First-principles data

Formula, Case, Functional, Remark, Restoring force on the departing fragment at 144.86 fs [eV/Å], Restoring force on the departing fragment at 177.14 fs [eV/Å]
"a-HfO2 with each replaced O exchanged for 2 F, 2.5 per nm², starting from the bare surface", "recoil ejection of HfF from the surface, single-trajectory MD, 17.18 eV recoil of the whole HfF group along the outward surface normal, 2 Hf-O and 2 Hf-F bonds to the surface, Hf 1.83 Å below the highest atom, 1.19 nm² cell, 0 K, departing fragment including ligands taken along by the kicked atoms and excluding any that broke off", r2SCAN molecular dynamics, a learned potential made the glass, 3.05, 2.12